DFT results

Au2SiTe3 [Cmc21] was studied in rVV10, where its bulk modulus B equals 22 GPa.

Within r2SCAN, La5AgS8 [F-43m] is found to have a mh* (harmonic average over directions) of 2.189 m0.

Within LDA, MoNi2Al [P63/mmc] (remark: doubtful: it includes the strain energy of another functional's geometry) is found to have an E_f of -0.2 eV per atom.

Cd2Sn2S3Se [R3m] was studied in MS-PBEl, where its E_f equals -0.4 eV per atom.

Within r2SCAN, PbHg2ZnS4 [Pmm2] is found to have an E_f of -0.5 eV per atom.

AlSb [F-43m] (+1% biaxial strain in the (111) plane) was studied in PET-OMat-S+D3(BJ) (machine-learned potential), where its total energy per atom referenced to zero strain equals 2.113 meV/atom and its half-trace of the in-plane stress tensor (compression negative) equals 1.132 GPa.

Within r2SCAN, ordered K1.5Na0.5N2Br [Cm] is found to have a mean Br-site bond distance (CN = 6) of 3.165 Å.

Within PBEsol, In3AlP3Bi [R3m] is found to have a volume per atom of 27 Å³/atom.